DFT results

WSi<sub>15</sub>F<sub>64</sub> (P-43m) by rev-vdW-DF2 (remark: the magnetic order is undecided) -> largest atomic moment 0.80 μB, magnetisation 0.02 T
Mg<sub>31</sub>Ru<sub>32</sub>TlP<sub>32</sub> (Cm) by PBEsol -> magnetic moment 0.00 μB per atom